DFT results

1. SiGeS4 (I-4), -1% biaxial strain in the (100) plane: SevenNet-l3i5 (machine-learned potential) mean atomic volume 24.0 Å3/atom
2. AsS3F (No. 7), at the lattice parameters of PS3F: r2SCAN+D3(BJ) reciprocal of the direction-averaged inverse hole effective mass 0.605 m_0